First-principles data

Task: estimate the HSE06 on r²SCAN geometries result for a Zn atom (bonded to 3 O; to 4 O without the defect; 3.23 Å from the defect) at an O vacancy holding one H (charge +1; as H on metal; the missing O was bonded to 2 In and 1 Ga; nearest metals In at 2.0 Å, In at 2.2 Å, Ga at 2.9 Å, Ga at 3.1 Å and Zn at 3.2 Å) in amorphous InGaZnO4 of low density (5.53 g/cm³) (remark: such values missed their lab check; a learned potential made the glass).
Answer: C_Q(⁶⁷Zn) 50.0 MHz